DFT results

Q: What does CHGNet 0.3.0 (machine-learned potential) give for CaCoCO2 (space group P4/mmm, no. 123)?
A: The softest optical mode frequency at q = 0 (negative if unstable) is -350.2 1/cm.